Ir2PtRhAl2 intermetallic [P4mm] / DFT-r2SCAN / a-axis lattice constant: 2.903 Å / c: 9.883 Å / D_calc: 14.68 g/cm³ / avg. NN distance rNN: 2.574 Å / average distance d_avg from Rh to the 13 nearest atoms: 2.762 Å
SrOBr [C2/m], under an applied pressure of 6 GPa / r²SCAN+D3(BJ) / a-axis lattice constant: 5.883 Å / b lattice parameter: 5.244 Å / c: 7.656 Å / D_calc: 5.162 g/cm³ / avg. NN distance rNN: 2.282 Å / shortest center-to-vertex distance in the Br coordination polyhedron: 2.930 Å
Zr2Pt2GaSb [I-42d], at 2 GPa / DFT-HSE06 / a-axis lattice constant: 6.246 Å / c: 12.48 Å / D_calc: 10.43 g/cm³ / avg. NN distance rNN: 2.669 Å / shortest center-to-vertex distance in the Ga coordination polyhedron: 2.690 Å / longest Ga–X distance (X = first-shell neighbor): 2.690 Å
La6As3P [Cm] / DFT-r2SCAN / a-axis lattice constant: 22.23 Å / b lattice parameter: 4.309 Å / c: 7.455 Å / D_calc: 5.375 g/cm³ / avg. NN distance rNN: 2.975 Å / conventional-cell β: 109.5 deg
VInSbF6 [P3], -1% biaxial strain in the (0001) plane / r²SCAN+rVV10 / a-axis lattice constant: 5.784 Å / c: 5.024 Å / D_calc: 4.581 g/cm³ / avg. NN distance rNN: 2.079 Å / shortest center-to-vertex distance in the V coordination polyhedron: 2.032 Å / longest V–X distance (X = first-shell neighbor): 2.117 Å
Ti3VC2Sb2 [P3m1] / DFT-r2SCAN / a-axis lattice constant: 3.236 Å / c: 12.83 Å / D_calc: 6.598 g/cm³ / avg. NN distance rNN: 2.309 Å
Al3NP2 [P63mc], under an applied pressure of 2.5 GPa / DFT-HSE06 / a-axis lattice constant: 3.579 Å / c: 17.75 Å / D_calc: 2.646 g/cm³ / avg. NN distance rNN: 2.110 Å / shortest center-to-vertex distance in the Al coordination polyhedron: 1.873 Å / longest Al–X distance (X = first-shell neighbor): 2.342 Å
Mo3WO12 [Cm] / DFT-r2SCAN / a-axis lattice constant: 10.71 Å / b lattice parameter: 10.70 Å / c: 3.937 Å / D_calc: 4.887 g/cm³ / avg. NN distance rNN: 1.756 Å / conventional-cell β: 90.06 deg